Simulation summary

- bismuth(0001)/Ga2AsP(100) [zincblende (110)] interface: r2SCAN+rVV10 with HSE06 band edges (remark: this method failed a lab check: a barrier's change between two metals on one substrate) electron barrier 1.03 eV, hole barrier 0.73 eV
- Ti2AlN contact on silicon(111): DFT (r2SCAN) interface energy -0.76 J/m²
- nickel monoboride (010)/magnesium oxide (100) interface: r2SCAN+rVV10 with HSE06 band edges (remark: this method failed a lab check: a barrier's change between two metals on one substrate) electron barrier 3.19 eV, hole barrier 3.51 eV
- rhombohedral germanium telluride (11-20) on top of lanthanum hafnate (110): r2SCAN+rVV10 work of separation 0.51 J/m², shortest distance across 1.84 Å, interface dipole 1.12 eV
- dinickel germanide (001)/zinc oxide (11-20) interface: r2SCAN+rVV10 with HSE06 band edges (remark: this method failed a lab check: a barrier's change between two metals on one substrate) electron barrier 0.11 eV, hole barrier 2.41 eV
- ZrRu(110) on top of CsHgF3(110): r2SCAN+rVV10 (remark: this method failed a lab check: work of separation) work of separation 3.25 J/m²
- nickel monoaluminide (110)/PtCoO2(01−12) interface: r2SCAN+rVV10 (remark: this method failed its lab check) work of separation 2.45 J/m², work of adhesion (at most twice the metal's surface energy) 2.45 J/m², contact angle 77 degrees
- ditungsten carbide (101) on top of zirconium monogermanide (001): r2SCAN+rVV10 work of separation 3.66 J/m², shortest distance across 2.35 Å, contact potential 0.40 eV
- calcium contact on c-BN(110): r2SCAN with HSE06 band edges (remark: this method failed its lab check) electron barrier 1.96 eV, hole barrier 3.82 eV
- monolayer ZrS2 on Td-MoTe2: r2SCAN+rVV10 with HSE06 band edges (remark: this method failed a lab check: a barrier's change between two contacts, against spectra) electron barrier 0.268 eV, hole barrier 1.718 eV
- lithium fluoride (100) on top of silver chloride (100): r2SCAN+rVV10 with HSE06 band edges valence offset (film less substrate) -3.79 eV, conduction offset (film less substrate) 5.70 eV
- yttrium oxyfluoride (0001) on top of monolayer gallium selenide: r2SCAN+rVV10 (remark: an idealized interface; this method failed its lab check) inverse interface capacitance with relaxed ions 6.1 m²/F, added equivalent oxide thickness with relaxed ions 2.1 Å
- scandium monosilicide (010) on top of tetragonal barium titanate (110): r2SCAN+rVV10 shortest distance across 1.96 Å, interface dipole -0.93 eV
- calcium magnesium nitride (10-11) on top of beryllium oxide (10-10): r2SCAN+rVV10 work of separation 0.87 J/m², shortest distance across 1.61 Å, interface dipole -0.80 eV
- BiGaO3(001) on top of InGa3N4(010) [wurtzite (11-20)]: r2SCAN+rVV10 work of separation 1.77 J/m², shortest distance across 1.91 Å, interface dipole 0.50 eV
- Nb3Au2 contact on Cd2SeTe(001): DFT (r2SCAN) interface energy 0.37 J/m²
- P63mc ZnO(11-20) on Fm-3m LiBr(100): r2SCAN+rVV10 with HSE06 band edges valence offset (film less substrate) 0.06 eV, conduction offset (film less substrate) -3.56 eV
- ScPdSb(110) on top of potassium niobate (010): r2SCAN+rVV10 work of separation 1.53 J/m², shortest distance across 1.96 Å, interface dipole 0.11 eV
- IrGa contact on β-Ga2O3(100): r2SCAN with HSE06 band edges (remark: this method failed its lab check) electron barrier 0.69 eV, hole barrier 3.50 eV
- 2D heterostructure titanium nitride bromide/cadmium iodide: r2SCAN+rVV10 with HSE06 band edges electron barrier from the lower sheet into the upper -1.816 eV
- iron diarsenide (010) on top of SrTiN2(001): r2SCAN+rVV10 with HSE06 band edges valence offset (film less substrate) -0.54 eV, conduction offset (film less substrate) -1.13 eV
- interface between a-Al0.5Sn0.5O1.5N0.17 and 4H-SiC: r2SCAN with hybrid band edges (remark: a learned potential made the glass; this method failed a lab check: barrier for electrons) electron barrier -1.10 eV
- interface of Ga0.9375In0.0625N with Ga0.4375Al0.5625N, pseudomorphic on ZnO(0001): HSE06+SOC (remark: this method failed a lab check: barrier for holes) hole barrier from the first layer into the second 0.264 eV
- WSi2 on ZnO(000-1): DFT (r2SCAN) interface energy -0.58 J/m²